DFT results

4H-carborundum, Ag replacing Si, 4H polytype, charge -2, spin 1/2, on the hexagonal site of Si, about C1 symmetry, nucleus: C with 3 Si at 1.81 to 1.83 Å and 1 Ag at 2.14 Å, 3.44 Å from the atom with the most spin / r²SCAN on HSE06 geometries / local spin population from Voronoi analysis 0.226 electrons
monoclinic hafnium(IV) oxide [P2₁/c, monoclinic], Lu-Y pair (Lu_Hf–Y_Hf), charge -1, spin 1/2, about C1 symmetry, nucleus: Hf with 7 O at 2.04 to 2.26 Å, 3.91 Å from the atom with the most spin / PBEsol on HSE06 geometries (remark: this charge is never the stable one) / local spin population from Voronoi analysis -0.001 electrons